Calculated properties

Compound  System  Method  Remark  Core-level Ga 2p binding-energy shift (relative to its element's mean in the defect-free film) [eV]
reduced-density amorphous InGaZnO4 (ρ = 4.75 g cm⁻³)  Ga atom (neighbours O at 1.86, 1.87, 1.88 and 1.88 Å; nearest metal Ga at 2.68 Å; 2.51 Å from the defect) at an O vacancy (charge +2; the missing O was bonded to 2 Ga and 1 Zn; nearest metals Ga at 2.5 Å, Ga at 2.9 Å, Zn at 3.0 Å, Ga at 3.6 Å and In at 3.8 Å)  LAK ΔSCF on r²SCAN geometries  not checked against measurements; a learned potential made the glass; without the cell's charged background, about 0.2 eV higher per unit of positive charge  0.75